## α-cristobalite SiO$_2$(101) slab bearing 4.9 single silanols (≡Si-OH) per square nanometer of surface, band of the symmetric Si-H stretch of SiH2 bonded to Cl and O (one mode per cell) at the reacting site after the step O-SiMe3* + SiH2Cl2 → O-SiH2Cl* + SiMe3Cl (earlier: SiMe3(NMe2) binds at O-H and loses NMe2 as HNMe2), computational cell 1.6 nm² in area
PBEsol results
remark: not checked against measurements; the product may have lower forms
infrared intensity per cell for polarization perpendicular to the surface: 12 km/mol

## a-InGaZnO$_4$ terminated by OH at an areal density of 6.9 nm⁻², band of the twist of CH2 bonded to C and N (mixed with the wag of CH2 bonded to C and N; the higher in wavenumber of 2 such; one mode per cell) at the reacting site before the step O-SiH2(NEt2)* + H2O → O-SiH2(OH)* + HNEt2 (earlier: SiH2(NEt2)2 binds at O-H and loses NEt2 as HNEt2), computational cell 1.2 nm² in area
rev-vdW-DF2 results
remark: not checked against measurements; one small patch, and a learned potential made the glass
infrared intensity per cell for polarization perpendicular to the surface: 0.2 km/mol

## Si0.5Ge0.5(100), with OH on each dimer's Si and H on its Ge, on alternate sides of the row, band of the antisymmetric Hf-Cl stretch of Cl bonded to Hf (mixed with the motion of the slab's own bonds; 2 modes per cell) at the reacting site after the step O-H* + HfCl4 → O-HfCl3* + HCl, 1.2 nm² cell
r2SCAN+rVV10 results
remark: not checked against measurements; one random arrangement of the alloy; the product may have lower forms; less sure, as it couples to atoms that were held
infrared intensity per cell for polarization perpendicular to the surface: 23 km/mol

## β-Si$_3$N$_4$(0001) with surface densities of 6.0 nm⁻² for NH$_2$ and 6.0 nm⁻² for NH, band of the N-H stretch of weakly hydrogen-bonded NH bonded to two Si (the lower in wavenumber of 2 such; one mode per cell) at the reacting site before the step N-HfCl3* + NH3 → N-HfCl2(NH2)* + HCl (earlier: HfCl4 binds at N-H and loses Cl as HCl), computational cell 1.5 nm² in area
rev-vdW-DF2 results
remark: not checked against measurements
infrared intensity per cell for polarization perpendicular to the surface: 11 km/mol